Calculations on hcp-Ru STGB (112̄3)[11̄00] with Cr solute (one solute atom per 0.83 nm²) with r²SCAN (remark: not checked against measurements; the host has moments that may be an artifact) yield a surface segregation energy from a substitutional site in bulk Ru, solute at its most stable site on either fracture surface (negative if bound) of -0.67 eV.

With r²SCAN, we obtain for fluorine segregated at the Ru(0001)∥TiN(001) coincidence interface (one solute atom per 1.01 nm², matched at 16:11 surface cells, rotated by 4.3°, TiN strained by 3.1% and -0.2%) (remark: not checked against measurements; an idealized interface, with no sites tried inside the TiN) a free-surface segregation energy of a substitutional solute in bulk ruthenium, segregated to the TiN fracture surface (negative if bound) of -6.32 eV.